{"formula": "reaction H2O + Si(OH)3(OHf(OH)3) → Si(OH)4 + Hf(OH)4 in aqueous solution", "case": "undissociated solutes at 1 mol L⁻¹ in pure water, no explicit solvent molecules", "xc": "LC-ωPBE-D3(BJ)/SMD//B3LYP-D4", "remark": "checked against only a few measurements", "free energy of reaction ΔGr (T = 25 °C) [kJ/mol]": 17.0}
{"formula": "Ti3AlC(001)/a-HfO2/Ti3AlC(001) MIM structure", "case": "O atom (bonded to 3 Hf at 1.97 to 2.08 Å; 4.1 Å into the amorphous HfO2 from the electrode's outer plane) in a stack", "xc": "LAK ΔSCF on r2SCAN geometries", "remark": "atoms' shifts narrowly missed their lab check; one small model of the interface; the stack's own moments are left out; the oxide's binding energies are probably too high", "Fermi-level-referenced O 1s binding energy (calibrated with one measured line) [eV]": 531.13}